First-principles data

formula	symmetry	case	functional	remark	result
monoclinic GaInO3	C2/m, monoclinic	+3% biaxial strain in the (001) plane	DFT (PBEsol)	-	strain-induced change in total energy 17.88 meV atom⁻¹; mean in-plane stress σ_∥ (positive = tensile) 7.736 GPa
Al2PAs	R3m, rhombohedral	+2.4% biaxial strain in the (0001) plane	GFN1-xTB (tight binding)	-	strain-induced change in total energy 10.55 meV atom⁻¹; mean in-plane stress σ_∥ (positive = tensile) 3.149 GPa
BiLi2AsF12	P-1, triclinic	+1% uniaxial strain along [001], other dimensions held	DFT (PBE)	-	strain-induced change in total energy -0.234 meV atom⁻¹; uniaxial stress (tension positive) 0.258 GPa
Al2InN3	Cc, monoclinic	+1.5% biaxial strain in the (010) plane, other dimensions held	PET-MAD-S 1.6 (machine-learned potential)	-	strain-induced change in total energy 6.938 meV atom⁻¹; mean in-plane stress σ_∥ (positive = tensile) 6.071 GPa
hexagonal lithium iodate	-	+2% uniaxial strain along [0001]	DFT (PBEsol)	-	strain-induced change in total energy 0.643 meV atom⁻¹; uniaxial stress (tension positive) 1.137 GPa
Hf5S6Se2Te2	Cm, monoclinic	-1% uniaxial strain along [100]	PBE+D3(BJ)	-	strain-induced change in total energy 0.162 meV atom⁻¹; uniaxial stress (tension positive) -0.221 GPa
VTaO5	P2_1/m, monoclinic	+3% biaxial strain in the (010) plane, other dimensions held	PET-OMat-S (machine-learned potential)	-	strain-induced change in total energy 20.92 meV atom⁻¹; mean in-plane stress σ_∥ (positive = tensile) 7.526 GPa
layered lithium nickel dioxide	R-3m, rhombohedral	+1.5% biaxial strain in the (0001) plane, other dimensions held	PET-OMat-S (machine-learned potential)	-	strain-induced change in total energy 3.734 meV atom⁻¹; mean in-plane stress σ_∥ (positive = tensile) 4.413 GPa
K2NaGaAs2	Ibam	-2% biaxial strain in the (001) plane	DFT (PBEsol)	-	strain-induced change in total energy 3.690 meV atom⁻¹; mean in-plane stress σ_∥ (positive = tensile) -1.057 GPa
FeCo	Pmm2, orthorhombic	-2% biaxial strain in the (001) plane	MACE-MPA-0 (machine-learned potential)	-	strain-induced change in total energy 12.01 meV atom⁻¹; mean in-plane stress σ_∥ (positive = tensile) -8.614 GPa
cubic Laves phase Ni2La	-	+1% biaxial strain in the (110) plane, other dimensions held	PET-OMat-S (machine-learned potential)	-	strain-induced change in total energy 2.171 meV atom⁻¹; mean in-plane stress σ_∥ (positive = tensile) 2.091 GPa
Y2Sc3N5	C2/m	-0.8% uniaxial strain along [100]	DFT (PBEsol)	-	strain-induced change in total energy 0.910 meV atom⁻¹; uniaxial stress (tension positive) -2.757 GPa
Cr4BiLiO8	I-4m2, tetragonal	+3.6% uniaxial strain along [100], other dimensions held	SevenNet-l3i5 (machine-learned potential)	doubtful	strain-induced change in total energy 8.157 meV atom⁻¹; uniaxial stress (tension positive) 6.052 GPa
Sr2BaGe3O9	P4/mmm, tetragonal	+4.5% biaxial strain in the (110) plane	PET-OMAD-S (machine-learned potential)	-	strain-induced change in total energy 50.28 meV atom⁻¹; mean in-plane stress σ_∥ (positive = tensile) 14.30 GPa
zinc blende aluminium antimonide	-	-2.4% uniaxial strain along [110]	PBE+D3(BJ)	-	strain-induced change in total energy 4.306 meV atom⁻¹; uniaxial stress (tension positive) -1.972 GPa
GaInAsSb	R3m, rhombohedral	+1% biaxial strain in the (10-10) plane	MACE-MPA-0 (machine-learned potential)	-	strain-induced change in total energy 1.456 meV atom⁻¹; mean in-plane stress σ_∥ (positive = tensile) 0.768 GPa
Ba2ZrPbO6	P4/mmm	-0.5% biaxial strain in the (110) plane	PET-OMat-S (machine-learned potential)	-	strain-induced change in total energy 0.660 meV atom⁻¹; mean in-plane stress σ_∥ (positive = tensile) -1.347 GPa
NiCo5Pd2	P3m1	+3% biaxial strain in the (0001) plane	EAM (force field)	-	strain-induced change in total energy 18.79 meV atom⁻¹; mean in-plane stress σ_∥ (positive = tensile) 7.697 GPa
In2Ga3As5	I-4m2	+2.25% uniaxial strain along [110], other dimensions held	MACE-MPA-0 (machine-learned potential)	-	strain-induced change in total energy 2.990 meV atom⁻¹; uniaxial stress (tension positive) 1.632 GPa
Ti2BiLiO6	R3, rhombohedral	-2% biaxial strain in the (0001) plane	SevenNet-0 (machine-learned potential)	-	strain-induced change in total energy 6.857 meV atom⁻¹; mean in-plane stress σ_∥ (positive = tensile) -4.753 GPa
AlGeSiO6	P2, monoclinic	-1.6% biaxial strain in the (001) plane	PET-OMAD-S (machine-learned potential)	-	strain-induced change in total energy 2.161 meV atom⁻¹; mean in-plane stress σ_∥ (positive = tensile) -1.399 GPa
cubic perovskite strontium titanium oxide	-	+1.6% biaxial strain in the (001) plane	rigid-ion Morse (force field)	-	strain-induced change in total energy 4.702 meV atom⁻¹; mean in-plane stress σ_∥ (positive = tensile) 3.801 GPa
lanthanum yttriate	P3m1, trigonal	-1.2% biaxial strain in the (0001) plane	PET-OMat-S (machine-learned potential)	-	strain-induced change in total energy 3.403 meV atom⁻¹; mean in-plane stress σ_∥ (positive = tensile) -3.042 GPa
V2Se8I	I422, tetragonal	+1.5% uniaxial strain along [110], other dimensions held	PET-MAD-S 1.6 (machine-learned potential)	-	strain-induced change in total energy 0.516 meV atom⁻¹; uniaxial stress (tension positive) 0.403 GPa